Simulation summary

PbPtZr (space group No. 216) by MS1 -> enthalpy of formation -0.91 eV per atom